Computed values

- (11$\bar{2}$0)-oriented Ru$_2$CoNi surface in R$\bar{3}$m, d$_{slab}$ = 3.9 Å: HSE06 net magnetic moment 1.59 μB/atom
- (1 1 0)-oriented CrMn$_2$Ga surface in P4/mmm, d$_{slab}$ = 8.0 Å: vdW-DF2 (remark: doubtful) net magnetic moment 1.64 μB/atom
- beta-H$_2$CoO$_2$, ultrathin sheet, 2-layer slab: HSE06 net magnetic moment 0.60 μB/atom
- (0 1 0)-oriented double perovskite Ca$_2$FeOsO$_6$ surface, d$_{slab}$ = 5.5 Å: r²SCAN+rVV10 (remark: doubtful: the run may have ended in a false, metastable or unconverged electronic or spin state) net magnetic moment 0.80 μB/atom
- Ba$_2$VS$_4$ in P2$_1$/m: vdW-DF2 net magnetic moment 0.14 μB/atom
- (1 1 0)-oriented Cs$_2$Ni$_3$S$_4$ surface in Fmmm, d$_{slab}$ = 7.6 Å: r²SCAN+rVV10 net magnetic moment 0.15 μB/atom
- TiCrCl6, sheet: SOGGA net magnetic moment 0.50 μB/atom
- Y$_2$Co$_2$Ga in C2/c: r²SCAN+rVV10 net magnetic moment 0.18 μB/atom
- TiFe2Rh, (110) film, about 8 Å thick: PBEsol+SOC (remark: doubtful) net magnetic moment 1.10 μB/atom
- YMn2GeSi in I4mm, (100) surface, 7.7 Å film: r2SCAN net magnetic moment 0.95 μB/atom
- (1 0 0)-oriented SrV$_3$O$_8$ surface in C2/m, d$_{slab}$ = 4.3 Å: HSE06 net magnetic moment 0.08 μB/atom
- AuCoF$_6$ in P$\bar{1}$, ultrathin sheet, 3-layer slab: LDA (remark: doubtful) net magnetic moment 0.17 μB/atom